DFT results

gas-phase dissociation (CF3)2CHOH⁻ (rearranged) → CF3CHOH + CF3⁻, parent molecule: hexafluoroisopropanol
functional: ωB97M-V//ωB97X-D3(BJ)
remark: not checked against measurements
dissociation energy D_0: 2.16 eV

amorphous SiO2 with 4.1 OH per nm², (2,4-dimethylpentadienyl)(ethylcyclopentadienyl)ruthenium adsorbed on a full inhibitor layer of acetic acid (bound by AcOH + OH* → C2H3O2* + H2O; 3.4 per nm²), less one molecule per cell,, 1.45 nm² cell, gas at 10 Pa
functional: transition-state theory on rev-vdW-DF2//r2SCAN+rVV10
remark: not checked against measurements; one patch of a glass that a learned potential made; the slab has a lower form; with estimated vibrations
log10 θeq of the intact molecule at 250 °C, neglecting reactions: -9.0

non-crystalline In–Ga–Zn oxide with [In]:[Ga]:[Zn] = 2:1:1, In atom (bonded to 5 O at 2.08 to 2.17 Å), defect-free, quenched sample 2
functional: r2SCAN with semicore states
remark: such values missed their lab check, which had only other elements; a learned potential made the glass; the sign means little, as η is near 1
quadrupole coupling constant C_Q of ¹¹⁵In: 167 MHz

bare InAs(110) surface, reaction Sb (adatom) + As (top layer) → Sb (top layer) + As (adatom) (an adatom's exchange into the top layer), 1.57 nm² cell
functional: transition-state theory on rev-vdW-DF2//r2SCAN+rVV10
remark: not checked against measurements; a lower path may exist
log k (base 10, s⁻¹), 400 °C: 6.1
log k (base 10, s⁻¹), 550 °C: 7.2
log k (base 10, s⁻¹), 700 °C: 8.0

Pt(001)/P4mm-PbTiO₃(001)/Pt(001) junction in short circuit, 17 cation planes thick, ending in PbO, fcc Pt strained to fit the film, single domain, with Ba in place of all the outermost cations at its top interface
functional: RPBE on r2SCAN+rVV10 geometries
remark: not checked against measurements; an interface reacted
energy difference between the two polarisation directions (upward minus downward): 0.73 J m-2

isolated Cs⁰–Os⁰ atom pair, lowest electronic state found, relative to the separate atoms
functional: scalar-relativistic CCSD(T)
remark: not checked against measurements
interaction energy ΔE_int at 1.1 Å: 214.7 eV

decomposition CH₃CNCH₂* → CH₃CNCH* + H* over Ni-terminated δ-Ni₂Si(100), indexed with b < a < c
functional: optB88-vdW//rev-vdW-DF2
remark: the same calculation in rev-vdW-DF2 missed its lab check
activation energy from the adsorbed reactant: 0.86 eV

(2×1)-reconstructed Si(100) surface with each dimer atom capped by a single H, gain peak (mostly the bend of CH bonded to two C and Hf; the higher in wavenumber of 2 such) in the infrared difference spectrum (after less before, reacting groups only, field normal to the surface, 20 cm-1 line width) of the step Si-H* + HfCp(NMe2)3 → Si-Hf(C5H5)(NMe2)2* + HNMe2, 1.2 nm² cell
functional: r2SCAN+rVV10
remark: not checked against measurements; this method's intensities are noisy on Si and Ge, and weak ones by twofold or more; the product may have lower forms
infrared intensity per cell of a single line as high as the gain peak: 5.2 km/mol

monoclinic O₂Zr, nearest-neighbor N_{O}–Hᵢ pair, charge +2, on the O site with 3 Zr at 2.05 to 2.16 Å, atom: O with 1 N at 1.48 Å and 3 Zr at 2.23 to 2.28 Å, 1.5 Å from the defect
functional: HSE06 ΔSCF on r2SCAN geometries
remark: such values missed their lab check
O 1s XPS chemical shift vs. the equivalent site in the defect-free crystal: 2.94 eV
ΔEB(O 1s) relative to the perfect-crystal O site average: 2.69 eV

β-Ga₂O₃ (C2/m, No. 12), v_{Ga}, on the Ga site with 4 O neighbours at a mean 1.84 Å, net spin 2 μB at charge -1 and 1 μB at charge -2, in a metastable form at charge -1
functional: HISS + one-dimensional multiphonon theory with HSE06 coupling
remark: one charge is never the lowest (negative U); the host also self-traps holes; from an extrapolated curve; near or past the s-wave limit, so it only shows fast capture; depends on where the coupling is taken; such values missed their lab check badly, and real capture can be far faster
hole capture cross-section σp at room temperature via direct multiphonon emission, defect charge q = -2 before capture: 1.7e-14 cm²

gas-phase reaction MoCl5(PH3) → MoCl5 + PH3
functional: r2SCAN-D4//PBE0-D3(BJ)
remark: this method missed its lab check
bond-breaking enthalpy at 298 K: 56.6 kJ mol⁻¹

thermal ALD of Mo on Mo(321) using Cp2MoH2 followed by O₃, doses: 10 Pa for 2 s then 100 Pa for 10 s, with 5 s purges
functional: a mean-field microkinetic model on optB88-vdW//rev-vdW-DF2 (worse than guessing on published processes)
remark: this model missed its lab check; every site acts as a step edge in the model; the precursor already loosens a ligand as it lands; the model has no sink for the precursor's carbon, so any that stays limits growth; saturation is unsure, as dense layers rebuild the surface; self-limited growth, with solid MoO2 favoured
net growth per cycle of molybdenum at a deposition temperature of 200 °C: 2.0 atoms/nm²

In-Zn-O in the amorphous phase (In:Zn at. ratio 1:2), H on metal at an O vacancy holding two H (charge 0)
functional: LAK on r2SCAN geometries
remark: such values missed their lab check, which had only other elements; a learned potential made the glass
²H C_Q magnitude (mean of 4 sites): 0.045 MHz
lowest absolute value of C_Q(²H) across 4 sites: 0.036 MHz
upper end of the range of ²H C_Q magnitudes at 4 sites: 0.057 MHz
1σ variation over 4 sites in the unsigned ²H NMR quadrupolar coupling C_Q: 0.009 MHz

gaseous HF, name: hydrogen fluoride
functional: ωB97M-V//ωB97X-D3(BJ)
remark: not checked against measurements
adiabatic ionization energy: 15.87 eV

pristine Ru(0001), reaction [C3H7O]* + HfCl4 → Cl* + [C3H7O]HfCl3 at a full inhibitor layer of isopropanol (bound by iPrOH → C3H7O* + ½ H2; 3.8 per nm²), 1.57 nm² cell, gas at 10 Pa
functional: transition-state theory on rev-vdW-DF2//r2SCAN+rVV10
remark: not checked against measurements; from a constrained structure, not a true saddle; the separated products may be too high; the top may be a constrained point on the way into the layer; with estimated vibrations
lg(r_net / s⁻¹) per site, competing pathways excluded, T = 150 °C: -5.8
lg(r_net / s⁻¹) per site, competing pathways excluded, T = 250 °C: -4.8
lg(r_net / s⁻¹) per site, competing pathways excluded, T = 350 °C: -4.1

WSe₂ (2H polytype, P63/mmc) containing 5.0×10²⁰ Nb atoms per cm³ on 3.12% of its W lattice sites, bulk layered crystal, periodic array of neutral dopants, at the undoped r2SCAN+rVV10 lattice, no spin-orbit coupling
functional: TASK on r2SCAN+rVV10 geometries
remark: not checked against measurements
energy of the VBM above the Fermi level for the undoped host at the same hole concentration, assuming rigid bands: 0.265 eV
D(EF) for rigid bands of the pure host at matched hole density: 4.3e+21 per eV per cm³